At the rev-vdW-DF2 level, the reaction Ru(PhEt)(chd)* → Ru(chd)* + PhEt* on Ru(10-15) precovered with 11.8 H per nm² (1.69 nm² cell, PhEt: ethylbenzene, chd: 1,3-cyclohexadiene) (remark: this method missed its lab check on clean surfaces' barriers; the barrier may be too high, as the path starts above the reactants' lowest state; any barrier to entering the layer is left out) shows an energy of the transition state relative to the gas-phase reactant of -3.36 eV.
At the optB88-vdW//rev-vdW-DF2 level, the reaction Ir(EtCp)(cod)* → Ir(EtCp)* + cod* on Ir(211) precovered with 1.1 (EtCp) per nm² (1.82 nm² cell, cod: 1,5-cyclooctadiene) (remark: the same calculation in rev-vdW-DF2 missed its lab check on clean surfaces' barriers; the layer rearranges into a higher form than its reference, and a lower one may exist; close to its periodic image, so may depend on the cell's size; the search may have missed a lower arrangement of the layer; only an estimate, as no saddle converged) shows an energy of the transition state relative to the gas-phase reactant of -2.74 eV.